Computed values

Si₂GeN₄ (space group No. 11), substitutional O on the N site (O_N) (site 4 of 4), 1 in 16 | DFT (LDA) | substitution energy -0.4 eV
AlN (space group No. 187) | HSE06@PBE | calculated band gap 3.0 eV [measured: AlN (wurtzite, P63mc): band gap 6.1 eV (0 K)]
alpha-Si₃N₄, neutral missing N atom (V_N) (site 4 of 4), 28-atom cell, N-rich | PET-OMat-S (machine-learned potential) | formation energy 4.9 eV
In2MoO6 (space group P42/mnm), (001) surface, 4.8 Å film | DFT-PBE | electron affinity 4.2 eV
Au3Ag4In5 (space group Cm) | DFT-PBEsol | volume 20 Å³/atom
vacancy-ordered double perovskite Cs2MoCl6 (space group Fm-3m), neutral Cl interstitial, 36-atom cell | DFT-PBEsol (remark: doubtful) | density of states within about 0.4 eV of the Fermi level 0.400 states/eV per atom | spin polarisation near the Fermi level 94.52 %
Co, (101̄0) surface slab, about 11 Å thick, with Rh for the outermost Co | DFT-PBEsol | magnetic moment 1.5 μB/atom
TaNb₃Ru₄ (010) surface (space group No. 65), 6.0 Å film | DFT-PBE | surface energy 2.9 J/m2
NaAgCl2 (space group Pmmn) | DFT-r2SCAN | mean electronic relative permittivity 3.329 | long-wavelength refractive index (mean over directions) 1.825
GaTe (space group R3m), sheet, 2 layers | PBE+D3(BJ) (remark: doubtful) | ionization potential 4.9 eV [measured: GaTe (C2/m): ionisation energy 4.95 eV]
IrSn (space group P-3m1), neutral Ir vacancy, 36-atom cell | DFT-PBE | density of states within about 0.4 eV of the Fermi level 0.474 states/eV per atom
rock-salt AgCl (001) surface, 10.9 Å film | DFT-PBEsol | ionization potential 5.5 eV [measured: AgCl (Fm-3m): ionisation energy 7.55 eV (UPS)]
Bi2Sb2SeTe5 (space group Cm) | SevenNet-l3i5+D3(BJ) (machine-learned potential) (remark: without LO-TO splitting) | highest zone-center phonon 161 cm-1
K₄ZnP₂ (112̄0) surface (space group No. 166), 5.7 Å film | DFT-PBE | mean distance to the nearest neighbour 2.772 Å | distance between the film's outermost nuclei 3.411 Å | shortest distance between two atoms 2.217 Å
Ga₂SeS, neutral missing Ga atom (V_Ga) (next to 1 Ga and 3 S) in a sheet, 36-atom cell, from the pure elements | DFT-PBEsol | formation energy 2.3 eV
HfN (space group P63/mmc) | BLYP (remark: doubtful: it includes the strain energy of another functional's geometry) | formation energy -1.6 eV/atom [measured: HfN (B1, Fm-3m): formation enthalpy -88.2 kcal/mol, or -1.91 eV/atom (298 K)]
Cd₃Se₂Te (space group No. 164), substitutional Bi on the Te site (Bi_Te), 1 in 4 | DFT-PBE | density of states within about 0.4 eV of the Fermi level 0.256 states/eV per atom
Lu4SO5 (space group C2) | DFT-PBEsol | bulk modulus 115 GPa
MgZn₄Te₅ (112̄0) surface (space group No. 160), 8.7 Å film | DFT-PBEsol | calculated band gap 1.9 eV
Hf₃ZrN₄ (space group No. 221), neutral missing Zr atom (V_Zr), 32-atom cell | DFT-PBE | mean outward shift of the defect site's first shell of neighbours 0.035 Å | largest shift of a host atom 0.054 Å
BeZnO2 (space group Cm) | MACE-MPA-0 (machine-learned potential) | formation energy -2.2 eV/atom
AlGaSeS, 2D sheet | DFT-HSE06 (remark: doubtful: it includes the strain energy of another functional's geometry) | energy of mixing from Ga2SeS and Al2SeS as such sheets -27.65 meV/atom
Sc₃AlN₄ (space group No. 11) | DFT-PBEsol | shortest distance between two atoms 2.094 Å
A15 Nb₃Ir, neutral missing Ir atom (V_Ir), 32-atom cell, Nb-rich | SCAN (remark: doubtful: it includes the strain energy of another functional's geometry) | formation energy 3.6 eV
InAlBi₂ (010) surface (space group No. 38), 12.1 Å film | DFT-r2SCAN (remark: doubtful) | density of states within about 0.2 eV of the Fermi level 0.562 states/eV per atom
NbMo (110) surface (space group No. 221), 6.8 Å film | DFT-PBE | mean distance to the nearest neighbour 2.748 Å | distance between the film's outermost nuclei 4.473 Å | shortest distance between two atoms 2.739 Å
Hf3Ti3O (space group Cm) | DFT-PBEsol (remark: doubtful: it includes the strain energy of another functional's geometry) | formation energy -0.8 eV/atom
Ba₂TiHfO₆ (space group No. 225) | DFT-PBEsol | static dielectric constant 71 [measured: BaHf0.5Ti0.5O3 (alloy, amorphous): static permittivity 18 (film, at 100 kHz, as deposited at 400 C, approximate, capacitance-voltage)]
WMoSe₄ (space group No. 51), neutral Mo antisite on the Se site (Mo_Se) (next to 2 Mo and 1 W), 24-atom cell | rVV10 | net spin moment of the cell 2 μB | largest spin moment on one atom 1.390 μB
BaSrNb₂O₆ (space group No. 123), neutral Sr self-interstitial (Srᵢ), 30-atom cell | DFT-PBE | density of states within about 0.4 eV of the Fermi level 0.268 states/eV per atom
BaSrHf₂O₆ (space group No. 65) | DFT-PBE | shear modulus (Hill average) 94.83 GPa | Young's modulus (Hill average) 234.9 GPa | highest zone-centre vibration of the computed cell 762.9 cm⁻¹ | Poisson's ratio (Hill average) 0.238 | longitudinal speed of sound in a polycrystal 5.967 km/s | transverse speed of sound in a polycrystal 3.497 km/s
rutile WO₂ (100) surface, 15.0 Å film | WC | density of states within about 0.2 eV of the Fermi level 0.253 states/eV per atom